Calculated properties

Ga7AlAs8 [F-43m], Na on Ga's site, an ordered alloy, on the 24g site with 4 As neighbours at a mean 2.46 Å
functional: DD-RSH-CAM
closest sodium–arsenic distance, charge state 0: 2.68 Å
sodium displacement from the lattice site in the 0 charge state: 0.56 Å
closest sodium–arsenic distance, charge state -1: 2.63 Å
sodium displacement from the lattice site in the -1 charge state: 0.46 Å